Computed values

## NbFeSe2 (P2_1/c), atomically thin sheet, 1 layer
HSE06+D3(BJ) results
calculated band gap: 0.0 eV

## FeSbSe (P21/c)
M06-2X results
calculated band gap: 2.6 eV